When Cd1 F5 Pu1 (C2/c) is calculated with r²SCAN, the electron band mass is 22.00 m_0.